rhombohedral Li4Ge4As3P in R3m, #160 was studied in r2SCAN+D3(BJ) (remark: doubtful: it includes the strain energy of another functional's geometry), where its alloy formation enthalpy from the R3m parent compounds LiGeP and LiGeAs equals 2.640 meV/atom.